| Compound | System | Method | Remark | Equilibrium charge state for EF = E_VBM of a-In₃GaZn₂O₈ [e] | q(EF = E_CBM), a-In₃GaZn₂O₈ [e] |
|---|---|---|---|---|---|
| Al-site Zn near the a-Al₂O₃/a-In₃GaZn₂O₈ interface | within a-Al₂O₃, 0.3 Å beyond interface 1, first shell of 4 O | HSE06 hybrid DFT | one site in one model; shallow levels aren't counted | 1 | -1 |